Calculated properties

At the GGA-PBEsol level, the (010) face of Ag2Al (P21/m) (7.5 Å slab) shows a γ_surf of 1.16 J m-2.